alpha-gallium nitride, F–Al defect pair (F_N–Al_Ga), charge +1, spin 1/2, about Cs symmetry, nucleus: Ga with 4 N at 1.94 to 1.95 Å, 3.13 Å from the atom with the most spin, mean of 2 alike by PBEsol on HSE06 geometries (remark: this charge is never the stable one) -> net spin on the atom (in its Voronoi cell) 0.008 electrons
SiO2/Si0.75Ge0.25(001) system with the in-plane lattice parameter fixed to that of Si, Ge atom (bonded to 4 Si at 2.39 to 2.54 Å; 2.3 Å from the defect's centre; 0.5 Å into the Si0.75Ge0.25 from the interface) at a Ge vacancy (charge -1; spin moment 1 μB; 2.1 Å into the Si0.75Ge0.25 from the interface) in a stack by HSE06 ΔSCF (remark: atoms' shifts narrowly missed their lab check; one small model of the interface; the alloy is an ordered stand-in; the mean of any spin-split line) -> core-level Ge 2p binding-energy shift (relative to the same atom without the defect) -0.60 eV
reaction Ta((CH3)3CN)(HN(CH3)2)(N(CH3)2)2(NH2)* → Ta((CH3)3CN)(N(CH3)2)2(NH2)* + HN(CH3)2* on N-terminated ε-TaN(10-11) by r²SCAN+rVV10//rev-vdW-DF2 (remark: the same calculation in rev-vdW-DF2 missed its lab check; the barrier may be too low, as DFT didn't follow the whole path) -> activation barrier from the adsorbed reactant 0.02 eV
β-Si3N4(0001) facet functionalized with F at 6.0/nm² and NH at 6.0/nm², etch step (*N)SiF3 + Cl(g) → *N• + SiClF3(g) (Cl• breaking the last Si-N back bond, from the Si side; once the site has reacted with 2 HF), 1.50 nm² cell by rev-vdW-DF2//r²SCAN+rVV10 (remark: not checked against measurements) -> desorption energy of the gaseous product 0.31 eV